Simulation summary

formula	space group	functional	result
Fe9Sc2La	#166	DFT-r2SCAN	average Bader volume of La 19.9 Å3; average Bader volume of Sc 11.3 Å3; average Bader volume of Fe 15.3 Å3
AlPtAu2	#99	DFT-r2SCAN	average Bader volume of Au 19.2 Å3; average Bader volume of Pt 20.8 Å3; average Bader volume of Al 4.9 Å3
C10H7N3O5Zn	#9	r2SCAN+rVV10	average Bader volume of Zn 10.0 Å3; average Bader volume of C 8.6 Å3; average Bader volume of O 16.5 Å3; average Bader volume of N 12.2 Å3; average Bader volume of H 4.1 Å3
Y8P3Te3S	#166	r2SCAN+rVV10	average Bader volume of Y 18.6 Å3; average Bader volume of P 32.3 Å3; average Bader volume of Te 40.3 Å3; average Bader volume of S 28.4 Å3
SrPtSb	P63/mmc	r2SCAN+rVV10	average Bader volume of Sr 19.3 Å3; average Bader volume of Pt 30.6 Å3; average Bader volume of Sb 30.0 Å3
rhombohedral perovskite cesium tribromogermanate	-	r2SCAN+rVV10	average Bader volume of Cs 40.7 Å3; average Bader volume of Ge 17.7 Å3; average Bader volume of Br 38.5 Å3
NiEuGe2	#63	DFT-r2SCAN	average Bader volume of Eu 19.0 Å3; average Bader volume of Ni 14.6 Å3; average Bader volume of Ge 20.6 Å3
Sc2Ni3CuSi4	P-4m2	DFT-r2SCAN	average Bader volume of Sc 10.9 Å3; average Bader volume of Ni 15.1 Å3; average Bader volume of Cu 13.4 Å3; average Bader volume of Si 14.4 Å3
RhPdRbF6	#74	DFT-r2SCAN	average Bader volume of Rb 30.4 Å3; average Bader volume of Pd 15.0 Å3; average Bader volume of Rh 12.2 Å3; average Bader volume of F 14.7 Å3
AlGa5Sc	#123	DFT-r2SCAN	average Bader volume of Sc 11.6 Å3; average Bader volume of Ga 21.4 Å3; average Bader volume of Al 8.7 Å3
Zn5La4Ge6	#36	DFT-r2SCAN	average Bader volume of La 22.7 Å3; average Bader volume of Zn 17.1 Å3; average Bader volume of Ge 26.4 Å3
Sc2B3C	Pmm2	DFT-r2SCAN	average Bader volume of Sc 9.3 Å3; average Bader volume of B 8.5 Å3; average Bader volume of C 12.6 Å3